## Mo3WO12 (No. 1)
PBEsol results
remark: without LO-TO splitting
top optical phonon: 1029 cm-1

## CaCrF6 (No. 148)
SevenNet-0 (machine-learned potential) results
remark: without LO-TO splitting
top optical phonon: 582 cm-1

## Cd2La2CuAgP4 (No. 8)
MACE-MPA-0 (machine-learned potential) results
remark: without LO-TO splitting
top optical phonon: 289 cm-1

## PdSe2Br2Cl4 (P-1), at 4 GPa
HSE06+D3 results
remark: without LO-TO splitting
top optical phonon: 428 cm-1

## HfRuCoGa (No. 216)
HSEsol results
remark: without LO-TO splitting
top optical phonon: 248 cm-1

## Ba2RuTlO6 (No. 225)
r2SCAN results
remark: not the ground state; without LO-TO splitting
top optical phonon: 744 cm-1

## Zr6IrPd (No. 139)
PET-OMat-S (machine-learned potential) results
remark: without LO-TO splitting
top optical phonon: 197 cm-1

## CuAg2C3N3S3 (No. 8), +3.6% biaxial strain in the (001) plane, other dimensions held
r2SCAN results
remark: without LO-TO splitting
top optical phonon: 2192 cm-1